{"compound": "clean C54-TiSi₂(001) slab", "system": "surface Ti atom (bonded to H and 8 Si; level with the adsorbate-free surface's top heavy atom) beside reacted HBr (split into Br (on Ti) and H (on Si and Ti)), θ = 0.64 nm⁻²", "method": "r²SCAN ΔSCF on r²SCAN+rVV10 geometries", "remark": "its lab check passed, but had no case like this; the thin slab distorts; the surface is metastable, as it has a lower form; its calibration, in a metal, may not carry over; other products may be lower", "Fermi-referenced Ti 2p3/2 XPS binding energy calibrated to a single measured peak [eV]": 453.86}
{"compound": "bare TiN(100) surface", "system": "surface Ti atom (bonded to 5 N, and to F of the adsorbate; 0.2 Å above the adsorbate-free surface's top heavy atom; one of 3 alike) beside reacted ClF3 (split into Cl (on Ti) and 3 × F (on Ti)), θ = 0.86 nm⁻²", "method": "r²SCAN ΔSCF on r²SCAN+rVV10 geometries", "remark": "its lab check passed, but had no case like this; its calibration, in a metal, may not carry over; other products may be lower", "Fermi-referenced Ti 2p3/2 XPS binding energy calibrated to a single measured peak [eV]": 455.74}